Q: What does revTPSS give for ThLi2GeSe3S (Pm, no. 6) (remark: doubtful: it includes the strain energy of another functional's geometry)?
A: The energy of mixing from Li2ThGeSe4 and Li2ThGeS4 in the P2/m structure is -6.289 meV/atom.

Task: estimate the r2SCAN result for ThLi2GeSe2S2 (P2/m, no. 10) (remark: doubtful: the cell and its end members may not have kept one structure).
Answer: energy of mixing from Li2ThGeSe4 and Li2ThGeS4 in the P2/m structure 27.63 meV/atom